Simulation summary

VNiPt<sub>2</sub> (space group Pmmn); DFT (r2SCAN); distance between the nearest vanadium and platinum atoms: 2.57 Å; distance between the nearest nickel and platinum atoms: 2.62 Å
Cs<sub>2</sub>MnSnO<sub>4</sub> (space group I-4); r2SCAN+U; distance between the nearest tin and oxygen atoms: 1.96 Å; distance between the nearest manganese and oxygen atoms: 2.04 Å; distance between the nearest cesium and oxygen atoms: 3.03 Å
Cr<sub>4</sub>GeTe<sub>8</sub> (space group F-43m); r2SCAN+rVV10; distance between the nearest chromium and tellurium atoms: 2.68 Å; distance between the nearest germanium and tellurium atoms: 2.68 Å
SrAu<sub>2</sub>Ge<sub>2</sub> (space group P4/nmm); DFT (r2SCAN); distance between the nearest gold and germanium atoms: 2.55 Å; distance between the nearest strontium and germanium atoms: 3.41 Å